DFT results

Compound & Symmetry & Theory & Electrical resistivity due to phonon scattering at 300 K in the direction of highest conductivity, calculated with r²SCAN [μΩ cm] \\
\hline
ZrSc$_8$N$_6$ & No. 148 & r²SCAN & 17.54 \\